B19 TiPt by r2SCAN meta-GGA (remark: the magnetic order is undecided) => net magnetic moment μ 0.00 Bohr magnetons per atom
SrMgGe (Pnma) by r2SCAN meta-GGA => net magnetic moment μ 0.00 Bohr magnetons per atom
Zr-Pd compound Zr2Pd (#227) by r2SCAN+rVV10 => net magnetic moment μ 0.00 Bohr magnetons per atom
Sr-Mg-Cu compound Sr2MgCu2 (#71) by r2SCAN+rVV10 (remark: the magnetic order is undecided) => net magnetic moment μ 0.06 Bohr magnetons per atom
Na3InS3 (C2/c) by r2SCAN+rVV10 => net magnetic moment μ 0.00 Bohr magnetons per atom
inverse spinel magnesium indium oxide (#91) by r2SCAN meta-GGA => net magnetic moment μ 0.00 Bohr magnetons per atom
Dy3TaO7 (C2221) by r2SCAN meta-GGA (remark: 4f moments left out) => net magnetic moment μ 0.00 Bohr magnetons per atom
Li-Sc-Pt compound LiSc3Pt4 (#229) by r2SCAN+rVV10 => net magnetic moment μ 0.00 Bohr magnetons per atom